Calculated properties

LDA+SOC run on As1 B1 Ga1 N1 (No. 156), pressurized to 0.5 GPa finished: density of states within about 0.2 eV of the Fermi energy = 0.212 states/eV per atom
PBEsol run on Bi1 Ge1 In1 Te4 (No. 119), pressurized to 4 GPa (remark: doubtful) finished: density of states within about 0.2 eV of the Fermi energy = 0.279 states/eV per atom
PBEsol run on Se4 Sn1 Zr1, 2D sheet, at the lattice parameters of ZrSnS₄ finished: density of states within about 0.2 eV of the Fermi energy = 0.202 states/eV per atom
r2SCAN run on In4 N1 P2 Sb1 (No. 115), under +4.5% shear between [001] and [100] (remark: doubtful) finished: density of states within about 0.2 eV of the Fermi energy = 0.032 states/eV per atom